NbPd, thin (101)-oriented layer, ~9 Å thick ({111} of the parent cubic lattice), outermost Nb replaced by Ta by DFT (LDA) => work function 5.29 eV
tetragonal La2ScGe2(100) slab (space group P4/mbm), 7.5 Å thin film by DFT-PBEsol => work function 2.63 eV
orthorhombic MnAl2(010) slab (space group Fddd), 3.9 Å thin film by PBEsol+SOC => work function 4.69 eV
monoclinic CaAg2ZnF8(010) slab (space group C2/m), 3.4 Å thin film by r2SCAN+D3(BJ) => work function 7.76 eV
Hf3RhCu2, (110) film, about 9 Å thick ({110} on the underlying cubic axes), with Ag for the outermost Cu by DFT-PBEsol => work function 4.28 eV
cubic MnPtCuAl(110) slab (space group F-43m), 4.2 Å thin film by DFT-HSE06 => work function 4.33 eV
TiRhGe (space group P63/mmc), (10-10) surface, 11.2 Å film by DFT-HSE06 => work function 4.87 eV
Ta5NbMo6 (space group Immm), (001) surface, 13.5 Å film by r2SCAN+SOC => work function 4.67 eV